Computed values

Within LAK on r2SCAN geometries, an O atom (bonded to 1 In and 2 Ga; 3.51 Å from the defect) at interstitial H (charge -1; as a hydroxyl; nearest metals Ga at 2.3 Å, Ga at 2.4 Å, Ga at 3.0 Å, Ga at 3.0 Å and Ga at 3.1 Å) in a-InGaZnO₄ (low density, 5.53 g/cc) (remark: such values missed their lab check; a learned potential made the glass; metals trap two of the electrons, and in HSE06 such forms are almost never as stable as charge +1; includes a lasting rearrangement of the glass) is found to have a ¹⁷O QCC (C_Q) of -3.38 MHz.